First-principles data

When the (110) surface of GaAlNP in Pmc21 (15.2 Å film) is calculated with HISS, the valence band maximum below the vacuum level is 5.95 eV. We ran r²SCAN+rVV10 on a substitutional Ga dopant in hcp Co in P63/mmc (1 in every 36 substituted) and found that its substitutional energy is -0.16 eV. When a neutral vacancy on the In sublattice (site 4 of 5) in Al3In5PSb7 in Pm (32-atom supercell) is calculated with DFT (r2SCAN), the theoretical largest eigenvalue gap in the neighborhood of the Fermi level is 0.333 eV and the theoretical occupied-unoccupied gap is 0.000 eV. When Ni3Bi2Se2 in C2/m is calculated with HSE03, the average DOS within approximately ±0.4 eV of the Fermi level is 0.251 states/eV per atom.